Computed values

| Compound | Space group | Case | Functional | Mean outward shift of the defect site's first shell of neighbours [Å] | Largest shift of a host atom [Å] |
|---|---|---|---|---|---|
| sapphire (Al$_2$O$_3$) | - | neutral Al vacancy defect (v$_{\mathrm{Al}}$), 40 atoms per supercell | GGA-PBEsol | 0.154 | 0.209 |
| monoclinic Si$_2$CO$_6$ | C2 | neutral Si vacancy defect (v$_{\mathrm{Si}}$), 36 atoms per supercell | GGA-PBEsol | -0.126 | 0.350 |